Calculated properties

compound & symmetry & system & theory & remark & ΔE$_f$ [eV per atom] & lab value \\
\hline
La$_2$Au$_4$AgIn & R-3m, no. 166 & - & LAK & doubtful: it includes the strain energy of another functional's geometry & -0.72 & - \\
ordered Hf$_{0.25}$Zr$_{0.75}$N & P4/mmm, no. 123 & - & rSCAN & doubtful: it includes the strain energy of another functional's geometry & -2.00 & - \\
Hf$_2$Ta$_3$C$_5$ & R-3m, no. 166 & - & DFT (LDA) & doubtful: it includes the strain energy of another functional's geometry & -0.92 & - \\
KLaZr$_2$O$_6$ & I-42m, no. 121 & - & SevenNet-l3i5 (machine-learned potential) & - & -3.13 & - \\
ordered Mg$_{0.75}$Hg$_{0.25}$S$_{0.75}$Se$_{0.25}$ & Pm, no. 6 & - & DFT-PBE & - & -1.20 & - \\
K$_2$Sb$_2$TiS$_6$ & P-3, no. 147 & - & DFT-PBE & doubtful: it includes the strain energy of another functional's geometry & -0.88 & - \\
ScTiIr$_4$ & F-43m, no. 216 & - & DFT-PBE & doubtful: it includes the strain energy of another functional's geometry & -0.53 & - \\
LaNi$_2$Si & R-3m, no. 166 & - & DFT-PBE & - & -0.62 & - \\
Ti$_3$PtPd$_2$Ge$_3$ & Amm2, no. 38 & - & AM05 & doubtful: it includes the strain energy of another functional's geometry & -0.76 & - \\
ordered Mg$_{0.75}$Zn$_{0.25}$S & R-3m, no. 166 & - & PET-OMat-S (machine-learned potential) & - & -1.19 & - \\
Cu$_2$C & Pnnm, no. 58 & - & AM05 & - & 0.92 & - \\
Be$_3$ZnO$_4$ & Pm, no. 6 & - & DFT-PBEsol & - & -2.41 & - \\
Au4InSn & C2 & - & PET-MAD-S 1.6 (machine-learned potential) & doubtful & -0.07 & - \\
rock-salt LiCl & Fm-3m & - & DFT-r2SCAN & - & -2.08 & formation enthalpy -408.8 kJ/mol (cubic, 298 K) \\
ordered Cd$_{0.5}$Mg$_{0.5}$S & P3m1, no. 156 & - & PBE+D3(BJ) & doubtful: the cell isn't fully relaxed & -1.08 & - \\
ZrPtNi$_2$Si$_4$ & Pm, no. 6 & - & PET-OMat-S (machine-learned potential) & - & -0.50 & - \\
SbNbS$_4$ & Cmmm, no. 65 & - & PET-OMAD-S (machine-learned potential) & - & -0.48 & - \\
La$_2$RuAlO$_6$ & I4/m, no. 87 & - & WC & doubtful: it includes the strain energy of another functional's geometry & -2.76 & - \\
InGaAsSb & Pmm2 & - & DFT-PBEsol & - & -0.14 & - \\
LiLaAg$_2$ & P4/mmm, no. 123 & - & rSCAN & - & -0.10 & - \\
ordered Zr$_{0.8}$Ti$_{0.2}$N & R-3m, no. 166 & - & DFT-PBEsol & - & -1.94 & - \\
EuIr$_4$Al$_8$ & I4/mmm, no. 139 & - & PBE+U & - & -0.69 & - \\
RuPC & Pmm2, no. 25 & - & DFT-PBE & - & 0.53 & - \\
CuFeZr$_2$O$_6$ & R3, no. 146 & - & DFT-PBE & - & -2.24 & - \\
SrHfSe$_6$ & - & two-dimensional crystal & DFT-r2SCAN & doubtful: it includes the strain energy of another functional's geometry & -0.95 & - \\
VSiC$_2$ & P6$_3$mc, no. 186 & - & DFT-r2SCAN & doubtful: it includes the strain energy of another functional's geometry & -0.04 & - \\
InAl$_5$P$_6$ & Pmm2, no. 25 & - & optB88-vdW & doubtful: it includes the strain energy of another functional's geometry & -0.66 & - \\
GaAl3O6 & R3 & - & SevenNet-l3i5+D3(BJ) (machine-learned potential) & - & -2.80 & - \\
ordered Ba$_{0.5}$Ca$_{0.5}$FBr & R3m, no. 160 & - & LAK & doubtful: it includes the strain energy of another functional's geometry & -3.27 & - \\
ScGaO$_3$ & C2/m, no. 12 & - & DFT-PBEsol & - & -2.78 & - \\
CdScGaC2 & P-4m2 & - & DFT-PBEsol & - & 0.86 & - \\
MgGe$_2$HfO$_5$ & P3m1, no. 156 & - & vdW-DF-cx & doubtful: it includes the strain energy of another functional's geometry & -2.09 & - \\